crystal & system & method & remark & distance from Ag to its nearest atom [Å] \\
\hline
excess Ag atom in non-crystalline La2O3 & charge -1 e, most stable site in each amorphous cell, cell-averaged & r²SCAN & this method missed its lab check; a learned potential made the glass & 2.75 \\
an extra Ag atom in organosilicate glass (SiCOH) with one methyl group to each Si & charge 0, mean over cells' lowest sites & r²SCAN & this method missed its lab check; the glass is a bond-switching model & 2.59 \\